| Formula | Case | Method | Remark | Change in apparent activation energy relative to the clean surface, both measured from the gas phase [eV] |
|---|---|---|---|---|
| H2 dissociation (H2* → 2 H*) on Ru(10-15) with 2.4 preadsorbed acac ligands per nm² | 1.69 nm² cell, acac: acetylacetonate | RPBE//rev-vdW-DF2 | the clean surface's cell may differ in width; the top lies below the separated reactants or products | 0.09 |